First-principles data

| formula | symmetry | system | theory | result | observed |
|---|---|---|---|---|---|
| cubic In2Ge2O7 | - | (001) in-plane biaxial strain of +3.6%, no out-of-plane cell relaxation | r²SCAN | mean nearest-neighbor separation 1.991 Å; minimum first-shell distance around In 2.163 Å; maximum distance from In to its first-shell neighbors 2.163 Å | - |
| VN | P6_3/mmc, #194 | (0001) biaxial strain, ε = +1.5% | GGA-PBE | unit-cell edge length a 2.792 Å; unit cell dimension c 10.53 Å; D_calc 6.066 g/cm³; mean nearest-neighbor separation 2.078 Å; minimum first-shell distance around V 2.075 Å; maximum distance from V to its first-shell neighbors 2.088 Å | unstrained VN (phase not stated): density 6.13 g/cm³ (cubic) |